Computed values

Crystal & Symmetry & Method & n at 589 nm including e–h interaction & lab value \\
\hline
Br6CaLi2Mg & R3 & G0W0+BSE & 1.873 & - \\
spinel cadmium aluminum oxide & - & HSE06+BSE & 1.895 & - \\
HfZr2SnO8 & P-42m & G0W0+BSE & 2.328 & - \\
Ag3KSe4Zr & P-43m & G0W0+BSE & 2.504 & - \\
fluorite-type magnesium difluoride & - & HSE06+BSE & 1.482 & MgF2 (P42/mnm): refractive index = 1.34 (polycrystal, at 5000 nm, pressed) \\
AsIn2Mg4N8P & Pm & HSE06+BSE & 2.340 & - \\
BaCa2MgO8Si2 & P-3 & HSE06+BSE & 1.860 & - \\